Relaxed structures from a DFT study of interstitial O near the interface of amorphous HfO2 on amorphous InGaZnO4

They can include metastable forms and reference structures, such as a clean host or a free molecule. Learned potentials proposed many of the starting structures, and made any amorphous part.

A periodic cell (Ga40Hf80In40O321Zn40, charge -2), relaxed in HSE06:
521
Lattice="11 11 0 -11 11 0 0 0 26.3517" pbc="T T T"
O -4.93 8.414 0.093
O 6.079 8.457 0.092
In 1.838 9.377 0.137
O -3.123 12.011 0.073
O 7.911 12.057 0.084
In 1.711 20.286 0.261
O 4.393 16.713 0.422
O 4.351 5.791 0.499
O -5.86 11.109 0.527
O 5.152 11.148 0.552
Ga 0.918 4.346 0.726
O -7.554 8.267 0.677
Ga 0.88 15.361 0.72
In -1.439 2.176 0.89
O -0.558 5.64 0.896
O 3.429 8.265 0.888
In -1.505 13.19 0.859
O -0.597 16.627 0.918
Zn -5.78 13.053 0.994
Zn 5.226 13.073 1.045
O 0.267 8.003 1.073
O 0.197 18.969 1.125
O -3.304 9.751 1.522
Zn -3.984 7.538 1.596
Zn 6.978 7.497 1.584
O 7.662 9.792 1.556
O -3.788 5.446 1.667
O -3.806 16.428 1.672
In -6.179 9.566 1.829
In -1.237 9.583 1.819
O 0.806 10.298 1.813
In 4.857 9.596 1.872
O -10.258 10.292 1.877
In -9.106 12.025 1.911
In -1.292 20.546 1.878
O 0.804 2.849 2.004
O 1.855 5.369 2.019
Zn -3.73 11.578 2.035
In 1.897 12.069 1.954
O 0.819 13.9 2.025
O 1.869 16.402 1.968
Zn 7.277 11.62 2.068
Ga -1.974 5.521 2.203
O -7.349 13.143 2.222
Ga -1.998 16.524 2.233
In 3.653 17.609 2.183
In 3.628 6.628 2.316
O -2.169 7.455 2.293
O 3.667 13.177 2.264
O -2.22 18.455 2.339
Ga 0.634 6.778 2.425
O -4.389 13.418 2.381
O 6.637 13.458 2.379
Ga 0.655 17.769 2.467
O -1.736 3.682 2.609
O -1.739 11.904 2.637
O -1.764 14.684 2.642
O 9.255 11.914 2.682
O -5.628 7.754 2.77
O 5.404 7.767 2.815
Zn -4.825 15.228 2.843
Zn 2.945 3.768 2.912
O -7.798 10.436 2.859
O 3.22 10.457 2.892
Zn 2.925 14.806 2.901
Zn 6.201 15.256 2.881
O 1.983 18.835 3.121
O 1.912 7.801 3.225
O -5.133 10.842 3.383
O 5.877 10.878 3.426
O 4.51 4.871 3.487
O 4.511 15.908 3.459
O -0.539 5.93 3.628
Ga -9.383 9.616 3.584
Ga 1.622 9.615 3.556
Zn -6.75 11.93 3.712
Zn 4.244 11.947 3.746
O -0.524 16.94 3.652
In 0.123 3.87 3.786
Zn -2.871 13.463 3.818
Zn 8.172 13.48 3.829
In 0.097 14.861 3.803
O -0.693 9.325 3.896
O -0.694 20.302 3.941
O -9.781 11.612 4.114
O 1.212 11.628 4.098
O -3.343 6 4.524
In -1.871 7.612 4.484
In -1.869 18.603 4.532
O 2.003 4.016 4.612
In -0.812 11.392 4.575
In 10.193 11.386 4.598
O 1.987 15.051 4.598
O -3.317 16.992 4.566
In -5.203 7.192 4.737
In 5.835 7.197 4.767
Ga -4.143 10.379 4.83
O 3.717 6.852 4.923
Ga 6.859 10.385 4.867
O 3.69 17.849 4.944
O -3.705 8.649 4.969
O 7.312 8.66 5.027
O -4.206 14.261 5.069
O 6.804 14.266 5.054
O -0.793 2.663 5.183
O -2.82 11.671 5.229
O -0.787 13.648 5.202
O 8.189 11.663 5.267
O -8.957 9.427 5.443
O 2.057 9.454 5.434
O -7.25 12.684 5.41
O 3.74 12.714 5.435
In 3.648 4.851 5.549
In 3.642 15.849 5.537
Ga -3.736 4.824 5.882
Ga -3.738 15.809 5.909
Ga -7.999 8.022 6.126
Ga 3.002 8.031 6.094
In -8.982 11.617 6.091
In 2.012 11.617 6.089
Zn -5.56 13.156 6.069
Zn 5.446 13.164 6.068
O -5.361 5.617 6.297
O -5.019 11.087 6.303
O 5.977 11.087 6.343
O -5.357 16.624 6.316
O -1.081 7.506 6.436
O -0.05 10.752 6.48
O -1.08 18.497 6.484
O -0.044 21.744 6.506
O -6.249 8.483 6.704
O 4.741 8.483 6.723
Zn 0.388 8.8 6.731
Zn 0.388 19.792 6.771
Ga -0.37 3.053 6.933
Ga -0.369 14.042 6.949
Ga -3.267 11.97 7.079
Ga 7.739 11.978 7.103
O 1.822 7.417 7.342
O 0.074 4.764 7.421
O -2.668 4.901 7.386
Ga -6.123 10.155 7.447
O 0.06 15.755 7.436
O -2.681 15.888 7.424
O 1.826 18.418 7.383
Ga 4.864 10.152 7.479
O 3.291 15.495 7.548
O 0.997 1.927 7.588
O 3.304 4.516 7.566
Ga -1.233 6.094 7.556
O 0.991 12.913 7.61
Ga -1.248 17.083 7.599
Zn -5.461 6.968 7.715
Zn 5.535 6.976 7.736
O -7.868 10.701 7.7
O 3.125 10.718 7.714
O -4.531 13.228 7.719
O 6.468 13.243 7.716
O -1.806 2.172 7.767
O -1.814 13.165 7.772
Zn 1.749 5.613 8.077
O -2.552 10.582 8.052
O 8.446 10.601 8.1
Zn 1.741 16.594 8.069
In -0.621 11.371 8.421
In 10.392 11.382 8.435
O -3.845 7.288 8.693
O 7.17 7.292 8.694
O 0.585 9.53 8.808
O 0.594 20.518 8.842
In -3.219 3.471 8.917
In -3.212 14.441 8.941
O -5.252 10.41 9.006
O 5.733 10.416 9.05
Zn 2.014 2.281 9.151
Zn 2.017 13.248 9.172
Ga 4.187 15.537 9.238
O 4.463 17.446 9.221
Ga 4.201 4.536 9.263
O 4.502 6.441 9.268
O -0.777 6.671 9.302
In -3.472 9.201 9.253
In 7.543 9.196 9.274
Ga -8.624 9.999 9.258
Ga 2.357 9.991 9.262
O -0.771 17.644 9.344
Zn -5.511 12.36 9.462
Zn 5.483 12.399 9.455
O -7.072 13.682 9.546
O 3.915 13.69 9.564
Ga -0.129 8.326 10.031
O 3.624 8.906 10.014
O -4.904 15.488 10.002
O 6.077 15.492 9.969
O 2.396 5.401 10.103
O -7.397 8.913 10.069
O 2.372 16.367 10.088
Ga -0.118 19.311 10.063
O -8.887 11.478 10.256
O 2.135 11.461 10.288
O -3.855 12.961 10.31
O 7.159 12.972 10.284
O -0.929 11.894 10.381
O 10.08 11.897 10.392
In -4.722 6.607 10.545
Ga 3.12 18.116 10.521
O -1.993 3.96 10.569
In 6.317 6.602 10.555
Ga 3.147 7.136 10.551
O -1.748 9.016 10.567
O -1.74 20.001 10.593
O -2.034 14.95 10.65
Ga -1.411 5.692 10.754
Ga -1.4 16.673 10.803
O 1.34 2.775 10.923
O 1.373 7.922 11.021
O 1.332 13.742 10.955
O -4.529 8.768 11.073
O 6.464 8.771 11.081
Ga 4.906 9.848 11.102
O 1.36 18.854 11.069
Ga -6.103 9.792 11.191
O -6.017 11.625 11.291
O 5.01 11.679 11.303
In -2.676 11.696 11.386
In 8.312 11.682 11.363
Ga 1.692 4.421 11.626
O -2.864 6.424 11.582
Zn -10.37 11.561 11.552
Zn 0.62 11.625 11.556
In -7.643 12.844 11.551
In 3.356 12.852 11.588
Ga 1.67 15.404 11.627
O -2.841 17.439 11.616
Zn 6.735 14.348 11.699
Zn -4.201 14.394 11.711
O -6.51 6.712 11.813
O -0.021 5.227 11.853
O 4.538 6.727 11.874
O -0.024 16.194 11.924
O 3.476 3.91 12.151
O 3.422 14.919 12.197
In -1.13 3.229 12.416
In -2.457 8.45 12.494
O 0.26 9.957 12.549
In -1.152 14.256 12.536
In -2.421 19.436 12.538
O 0.255 20.898 12.548
O 4.245 9.43 12.789
Ga 4.456 5.215 12.893
Ga 1.029 8.325 12.911
O -6.704 9.4 12.896
O -3.077 13.18 12.912
O 7.905 13.164 12.878
Ga 4.408 16.255 12.883
O -2.992 10.502 12.989
O 8.036 10.492 12.977
Ga 1.029 19.279 12.962
O -0.263 1.531 13.143
O 6.12 15.526 13.117
O -0.253 12.551 13.201
O -4.812 15.551 13.168
O -0.644 7.5 13.296
O -8.418 11.979 13.264
O 2.614 12.032 13.335
O 1.987 6.702 13.356
O -0.635 18.46 13.389
O 1.102 3.89 13.541
Zn 5.521 8.267 13.506
O 1.998 17.677 13.46
O 1.096 14.889 13.637
Zn -3.29 5.769 13.68
O -3.738 7.623 13.834
O 7.228 7.642 13.845
Zn -5.393 8.4 13.773
Zn -3.254 16.809 13.801
O -1.65 4.578 13.918
Zn 10.267 10.694 13.946
Zn -0.729 10.703 13.966
O -1.637 15.62 14.04
Hf 0.16 5.738 14.057
Zn 3.253 10.328 14.137
Zn -7.775 10.327 14.163
Hf 0.23 16.719 14.179
Hf 1.39 2.095 14.419
Hf 1.395 13.096 14.505
Hf -3.627 11.962 14.627
Hf 7.382 11.951 14.596
O 4.227 5.502 14.713
O 1.839 8.861 14.685
O 4.243 16.558 14.71
O 1.838 19.84 14.735
O 5.6 13.245 15.072
O -5.378 13.259 15.062
Hf 2.95 7.141 15.215
O 4.713 8.184 15.327
O 8.916 10.865 15.347
Hf 3.007 18.186 15.301
O -2.081 10.871 15.359
Hf -5.358 15.233 15.428
Hf 5.598 15.226 15.404
O -6.265 8.24 15.507
O -10.395 11.276 15.461
O 0.623 11.296 15.528
O -3.704 5.128 15.603
O 1.532 5.735 15.668
O -4.971 10.813 15.695
O 6.057 10.818 15.709
O -2.607 13.337 15.744
O 8.386 13.325 15.697
O -0.911 5.988 15.831
O -8.161 13.607 15.781
O -3.673 16.191 15.761
O 1.643 16.708 15.845
O 0.077 2.722 15.894
O 2.831 13.608 15.886
O 3.304 10.741 16.046
O 0.046 13.773 15.969
O -0.799 16.968 15.973
O -7.781 10.78 16.052
Hf -1.891 4.241 16.153
Hf -1.799 15.228 16.252
Hf -1.053 1.128 16.546
Hf -6.526 12.246 16.508
Hf 4.514 12.233 16.537
Hf -1.056 12.126 16.577
Hf -9.709 9.741 16.716
Hf 1.327 9.683 16.7
Hf 5.865 9.005 16.767
O -3.456 7.807 16.926
O 7.558 8.054 16.924
Hf -5.005 9.095 16.982
O 2.424 7.86 17.078
O -0.208 8.237 17.078
O 2.41 18.861 17.168
O -0.19 19.23 17.162
O -5.687 15.261 17.33
O 5.355 15.299 17.339
Hf 1.698 3.288 17.414
Hf 0.484 6.326 17.354
O -0.231 4.284 17.549
Hf 1.732 14.294 17.546
Hf 0.596 17.384 17.491
O -0.132 15.284 17.739
O -0.639 10.549 17.791
O 10.485 10.599 17.769
O -2.733 4.603 17.94
O 5.153 7.381 17.935
O -5.189 12.514 17.99
O 5.855 12.483 18.029
O -2.666 15.553 18.02
O -5.828 7.489 18.051
Hf -1.979 8.685 18.1
Hf -4.19 17.05 18.14
O 1.96 5.134 18.193
Hf -4.208 6.111 18.18
O -3.451 10.088 18.24
O -7.591 13.229 18.212
Hf -1.946 19.736 18.167
O -1.683 1.95 18.288
O -1.662 12.892 18.34
O 3.469 13.26 18.289
O 2.215 10.212 18.356
O -8.827 10.252 18.383
O 5.108 9.926 18.468
O -6.077 10.023 18.499
O 7.971 10.392 18.547
O 2.091 16.12 18.577
O 0.974 2.003 18.709
O 1.025 12.867 18.673
Hf 3.631 8.439 19.02
Hf -7.471 8.512 19.022
O -2.804 7.154 19.241
Hf -5.859 14.206 19.167
Hf 5.227 14.214 19.156
O -2.839 18.157 19.216
Hf -1.134 3.748 19.288
O -0.334 6.075 19.304
Hf -1.223 14.677 19.388
O -0.436 17.124 19.378
Hf 9.74 11.401 19.636
O -5.165 5.279 19.722
O 1.802 7.681 19.698
Hf -4.678 11.286 19.658
Hf -1.097 11.338 19.676
Hf 6.373 11.269 19.73
Hf -8.447 11.828 19.676
Hf 2.615 11.781 19.693
O -4.946 16.139 19.665
O 1.658 18.751 19.704
O -0.931 9.024 19.88
O 3.45 4.756 20.028
O -4.072 13.35 20.05
O -0.977 20.107 19.958
Hf 1.634 5.623 20.242
O 6.852 13.497 20.166
O -6.472 12.239 20.33
O 4.598 12.244 20.385
Hf 1.357 16.758 20.399
O -2.327 4.737 20.528
O -8.021 9.906 20.632
O 3.093 9.885 20.553
O 0.461 4.034 20.703
O -6.748 7.594 20.686
O 4.387 7.611 20.722
O -2.816 10.97 20.653
O 0.684 11.108 20.655
O -10.414 11.21 20.657
O 0.441 14.994 20.724
O -2.346 15.659 20.703
O -1.246 2.193 20.751
O -1.161 13.057 20.786
O 4.199 14.799 20.809
Hf -1.641 6.625 20.92
O 8.165 11.202 20.899
Hf 0.902 9.027 20.985
Hf -1.786 17.598 20.995
Hf 0.827 20.133 21.048
O -5.894 14.543 21.207
O -4.99 9.946 21.434
O 6.054 9.965 21.405
O 2.344 12.972 21.383
O -8.65 13.086 21.36
Hf 4.518 5.557 21.52
Hf 4.688 16.702 21.59
Hf -3.452 3.544 21.734
Hf -3.858 14.588 21.669
Hf 0.439 2.252 21.85
O 0.183 7.133 21.756
O -3.01 7.808 21.839
O 0.149 18.021 21.766
O -3.091 18.867 21.845
Hf 0.467 13.224 21.893
O 2.529 6.005 22.044
O 2.543 16.906 21.997
Hf -6.784 9.179 22.244
Hf 4.266 9.233 22.19
O -4.459 5.203 22.282
Hf -3.071 9.764 22.313
Hf 4.171 13.305 22.332
O -4.56 16.422 22.308
Hf 7.98 9.795 22.362
Hf -6.854 13.187 22.414
O -0.937 9.628 22.522
O 2.158 8.733 22.591
O 2.098 19.66 22.612
O -0.88 20.59 22.576
O -2 5.628 22.843
O -6.952 11.152 22.874
O 4.09 11.162 22.927
O 6.197 13.392 22.89
O -4.852 13.26 23.003
O -2.053 16.807 22.968
O -5.861 7.372 23.084
O 4.002 4.229 23.227
O -2.465 14.065 23.182
O 4.189 15.271 23.204
O -2.283 2.924 23.257
Hf 1.542 7.021 23.443
O 5.119 7.789 23.403
O 0.654 0.822 23.462
O 0.414 3.38 23.529
Hf -3.707 6.727 23.538
O 0.669 11.822 23.482
O 0.335 14.387 23.526
Hf 1.527 17.951 23.46
Hf -3.808 17.822 23.623
O -2.485 11.175 23.944
O 8.562 11.188 24.015
O -3.678 8.763 24.076
O 7.475 8.83 24.136
Hf -1.281 4.425 24.349
Hf -0.596 10.436 24.325
O 3.269 13.138 24.289
Hf -1.353 15.404 24.294
Hf 10.431 10.444 24.384
O -7.732 13.005 24.363
O -7.03 9.208 24.51
O 0.117 6.036 24.585
O -4.878 11.253 24.643
O 6.131 11.28 24.637
Hf -3.634 12.943 24.559
Hf 7.35 12.968 24.576
O 0.082 17.019 24.616
O 2.944 6.383 24.731
O 2.974 17.324 24.687
O -5.064 5.845 24.881
O 5.817 5.873 24.903
O 0.604 8.669 24.855
Hf -6.872 11.163 24.928
O 0.618 19.624 24.893
Hf 1.228 2.078 25.002
O 3.575 9.38 24.978
Hf 4.117 11.294 24.959
Hf 1.189 13.077 25.05
Hf 4.021 4.438 25.192
O -2.464 6.335 25.242
Hf 4.004 15.339 25.164
Hf -6.396 7.39 25.316
O -2.574 17.365 25.368
Hf 4.497 7.492 25.458
O -2.734 3.58 25.615
O -2.723 14.543 25.641
Hf -0.805 7.3 25.841
Hf -3.695 9.986 25.776
Hf 7.335 10.037 25.81
O -5.443 14.148 25.783
O 5.563 14.073 25.753
O -0.183 0.846 25.925
O -0.228 3.373 25.945
O -1.677 9.263 25.862
O -0.267 11.835 25.889
O -0.253 14.372 25.95
Hf -0.864 18.265 25.867
O 2.297 3.703 26.011
O 2.258 14.72 25.996
O -1.637 20.298 25.954
Zn -4.124 4.81 26.226
O -8.625 11.312 26.16
O 2.344 11.576 26.194
Zn -4.115 15.833 26.195
